With r²SCAN, we obtain for CaPdCu (space group Imma, no. 74) a shear modulus μ of 37 GPa and a modulus of elasticity in tension of 97 GPa.
Calculations on Ni2AuSn4 (space group R-3m) with r²SCAN yield a shear modulus μ of 44 GPa and a modulus of elasticity in tension of 115 GPa.
With r²SCAN, we obtain for Hf₄AlAs (space group I422, no. 97) a bulk elastic modulus of 135 GPa.
Calculations on TiVC₂ (space group R3̄m, no. 166) with RPA on RPBE's orbitals, for r2SCAN's lowest face yield a γ_RPA of 1.80 J/m².
Calculations on BaMg2Sb2 (space group P-3m1) with a search for surface states (r2SCAN+rVV10) yield a calculated extent of unoccupied surface states into the band gap of 0.00 eV, a calculated intrusion of filled surface bands into the bulk gap of 0.00 eV and a calculated total extent of surface states into the band gap of 0.00 eV.
Calculations on the (110) face of full-Heusler Ni₂TiSn with PET-MAD yield an adsorption energy of intact H₂O from a machine-learned potential, with geometries optimized by the same potential of -0.92 eV.
Calculations on a neutral zinc vacancy defect in Th₂AuZn₃ (space group Fmmm, no. 69) (Zn-rich growth conditions) with r²SCAN yield a formation energy E_f of 1.27 eV.
Calculations on CuCdGaS₃ (space group Cm, no. 8) with a fit to the RPA's screening (on r2SCAN's bands) yield a range-separation parameter of the model dielectric function of 1.26 Å⁻¹.